Calculated properties

Compound; Space group; System; Functional; Remark; Defect formation enthalpy ΔHf [eV]
tetragonal UCu2Si2; #129; neutral Cu-on-U antisite defect, pure-element reservoirs, 30-atom supercell; PBEsol; -; 2.48
tetragonal Ba2PdCu3Sb4; #115; neutral Ba-site vacancy, pure-element reservoirs, 30-atom supercell; r2SCAN+SOC; doubtful: it includes the strain energy of another functional's geometry; 3.99
tetragonal LaTa2Ir2; #139; neutral La-on-Ta antisite defect, pure-element reservoirs, 25-atom supercell; PET-MAD-S 1.6 (machine-learned potential); -; 0.87
tetragonal CrCo2GaC; #123; neutral C-site vacancy, pure-element reservoirs, 30-atom supercell; PET-OMat-S (machine-learned potential); -; 0.53
Sr3ScTa2O9; P-3m1; neutral Sr vacancy (site 2 of 2), 30-atom cell, from the pure elements; BEEF-vdW; doubtful: it includes the strain energy of another functional's geometry; 1.47
monoclinic Mg3S2Se; #9; neutral Mg-site vacancy (site 3 of 3), pure-element reservoirs, 48-atom supercell; BLYP; doubtful: it includes the strain energy of another functional's geometry; 5.73
orthorhombic Co7Ni5; #25; neutral Ni-site vacancy (next to 5 Co and 7 Ni), 36-atom supercell, Ni-rich conditions; HSE06; doubtful: it includes the strain energy of another functional's geometry; 0.88
orthorhombic Sr2Pt4Al3Si; #21; neutral Si-on-Al antisite defect (4-fold site), pure-element reservoirs, 30-atom supercell; HSE06; doubtful: it includes the strain energy of another functional's geometry; 0.29
tetragonal CaIr4Si2; #136; neutral Ir-site vacancy, pure-element reservoirs, 28-atom supercell; r²SCAN; -; 1.85
tetragonal Mn3FeAl4; #123; neutral Al-on-Mn antisite defect (next to 8 Al and 6 Mn), pure-element reservoirs, 32-atom supercell; MS-B86bl; doubtful: it includes the strain energy of another functional's geometry; 1.04
trigonal ZrCrGe; #157; neutral Zr-site vacancy, pure-element reservoirs, 27-atom supercell; LDA; doubtful: it includes the strain energy of another functional's geometry; 4.50
ZrPd3Ge3Si; Pm; neutral Si-on-Ge antisite (next to 4 Ge, 5 Pd and 1 Zr), 32-atom cell, from the pure elements; PET-MAD-S 1.6 (machine-learned potential); doubtful: it relaxed to a cell whose proportions differ from the given one's by over 8%; -0.11